Calculated properties

Crystal  Space group  Case  Theory  Remark  Result
β-silver cadmium iodide  I-42m  (101) facet, 11.3 Å film  HISS  -  electron affinity χ 3.41 eV
Cu3Nb2O8  P-1  substitutional tantalum impurity at the copper site (site 1 of 2), 1 in 6  HSE06  not the ground state  calculated HOMO-LUMO energy gap ΔEHL 0.669 eV; total spin moment ms of the cell 2 μB; largest atomic spin magnetic moment 0.732 μB
V2RhGa  I4/mmm  (100) facet, 8.2 Å film  GGA-PBEsol  -  density of states within about 0.2 eV of the Fermi energy 1.044 states/eV per atom
Ca2GdO3  C2/m  substitutional yttrium impurity at the gadolinium site, 1 in 4  GGA-PBEsol  -  density of states within about 0.4 eV of the Fermi energy 0.315 states/eV per atom; DOS spin polarization near EF -16.33 %; total spin moment ms of the cell 6.881 μB; largest atomic spin magnetic moment 6.861 μB
InGa5Sb6  P2  substitutional silicon impurity at the antimony site (next to 3 Ga and 1 In), 1 in 12  PET-OMat-S (machine-learned potential)  -  substitution energy E_sub 0.59 eV
Ag2Cu7  I4/mmm  (110) facet, 3.9 Å film  r²SCAN  -  work function 4.66 eV
Ti3IrCo2  P4/mmm  Pt substituting for Co, 1 in 8  r²SCAN  doubtful: it relaxed to a cell whose proportions differ from the given one's by over 8%  substitution energy E_sub -0.77 eV
Na3InP2  P21/c  substitutional tin impurity at the indium site (site 1 of 2), 1 in 8  r²SCAN  -  unit-cell parameter a 9.438 Å; cell length b 7.343 Å; c lattice constant 15.35 Å; average bond length at the dopant site (4 nearest neighbors) 2.652 Å; change in cell volume per atom 0.834 %
TiCoAl4  Amm2  neutral titanium-site vacancy, 36-atom cell  GGA-PBEsol  -  density of states within about 0.4 eV of the Fermi energy 0.535 states/eV per atom
ZrTa3Al2C2  P3m1  -  r²SCAN+SOC  doubtful: it includes the strain energy of another functional's geometry  formation energy -0.66 eV/atom
HfTa2Nb2  R-3m  -  r²SCAN+SOC  -  density of states within about 0.4 eV of the Fermi energy 1.298 states/eV per atom
HgZnS2  Pm  neutral sulfur-site vacancy (site 5 of 6), 24-atom cell  HSE06  -  calculated width of the largest electronic gap close to EF 1.360 eV; calculated HOMO-LUMO energy gap ΔEHL 1.360 eV
ScCuB  Cmcm  neutral boron-site vacancy, 30-atom cell, from the pure elements  HSE06  doubtful: it includes the strain energy of another functional's geometry  formation energy E_f 2.71 eV
Cu2InS3  Cm  -  GGA-PBEsol  -  density of states within about 0.4 eV of the Fermi energy 0.471 states/eV per atom
UNI  P4/nmm  free-standing 2D crystal, 1 layer  rVV10+SOC  -  net magnetization 0.57 μB/atom
Pb5CdSe3Te3  Pmm2  -  r²SCAN  -  unit-cell parameter a 4.439 Å; cell length b 6.294 Å; c lattice constant 13.42 Å
BeZn3S4  I-42m  (100) facet, 13.1 Å film  GGA-PBEsol  -  ionization potential (IP) 6.40 eV
TaW2  I4/mmm  neutral Ta-on-W antisite, 27-atom cell  HSE06  -  density of states within about 0.4 eV of the Fermi energy 0.444 states/eV per atom
Ta4MnNb5Ni2  C2/m  -  PET-OMat-S (machine-learned potential)  -  formation energy 0.05 eV/atom
Sr2Al2O5  Ima2  -  N12  doubtful  reciprocal of the direction-averaged inverse hole effective mass 1.483 m₀
ZrPS  P4/nmm  (100) facet, 7.1 Å film  HSE06  -  calculated band gap 0.45 eV
LiCaCl3  R3c  -  r²SCAN+D3(BJ)-ATM  -  calculated width of the largest electronic gap close to EF 6.561 eV; calculated HOMO-LUMO energy gap ΔEHL 6.561 eV
CaScPt2Al  I-4m2  (100) facet, 12.5 Å film  HSE06  -  work function 3.42 eV
Pt3Ni4  R-3m  -  MEAM (force field)  -  GH 74.11 GPa; VRH Young's modulus 200.4 GPa; elastic stiffness constant C11 360.8 GPa; elastic stiffness constant C12 181.2 GPa; elastic stiffness constant C13 167.7 GPa; elastic stiffness constant C33 295.2 GPa